When Ga₄Pd (space group Ccce) is calculated with GGA-PBEsol (remark: doubtful), the DOS near EF (about ±0.2 eV) is 0.319 states/eV per atom.
When NO₂SrTa (space group P4mm) is calculated with TASK, the hole conductivity effective mass (directional harmonic mean) is 0.500 m_0.
When NbMo (space group Cmmm) is calculated with MS2, the average volume per atom is 16.7 Å^3/atom.
We ran LDA on wurtzite MnTe (space group P6₃mc) (+2% biaxial strain parallel to (101̄0), zero out-of-plane strain) (remark: not the ground state) and found that its DOS near EF (about ±0.2 eV) is 0.685 states/eV per atom, its mean magnitude of the group velocity on the Fermi surface is 1.200 10⁵ m/s, its spin polarization near EF is -76.25 % and its max. atomic spin moment ms is 4.221 Bohr magnetons. In the lab, unstrained MnTe (NiAs type, P63/mmc) shows an ordered moment of 5 μB (for Mn).
We ran r²SCAN on Lu₃O (space group R3̄c) and found that its density ρ is 10.68 g/cc, its average nearest-neighbour interatomic distance is 2.380 angstrom, its a-axis length is 5.981 angstrom, its lattice constant c is 16.29 angstrom and its average distance from the Lu site to its 2 nearest neighbors is 2.380 angstrom.
We ran HSE on Zr4Te3Se5 (space group Pm) and found that its calculated minimum vertical band gap is 0.712 eV.
When MnAu6Cd (space group C2/m) is calculated with GGA-PBEsol, the average distance from the Cd site to its 12 nearest neighbors is 2.909 angstrom.
When Br₄CaK₂ (space group I4/mmm) is calculated with GGA-PBEsol (remark: without LO-TO splitting), the highest-frequency Γ mode without LO–TO splitting is 236 cm^-1.
We ran r²SCAN+rVV10 on C₃N₃V₂W₄ (space group P3m1) and found that its DOS near EF (about ±0.4 eV) is 0.280 states/eV per atom.
When MnS₄Y₂ (space group Fd3̄m) is calculated with LDA, the hole conductivity effective mass (directional harmonic mean) is 0.344 m_0, the max. atomic spin moment ms is 4.010 Bohr magnetons, the magnetocrystalline anisotropy energy (positive for an easy axis) is 0.000 meV per atom, the E_MCA/V (easy axis positive) is 0.000 MJ/m³ and the μ_orb of the most magnetic element is 0.006 Bohr magnetons.
We ran HISS on CaSi₂ (space group I4₁/amd) and found that its DOS near EF (about ±0.2 eV) is 0.208 states/eV per atom.
We ran MACE-MPA-0+D3(BJ) (machine-learned potential) on AgLiSc₂Te₄ (space group Ima2) and found that its ΔEf is -0.98 eV atom⁻¹.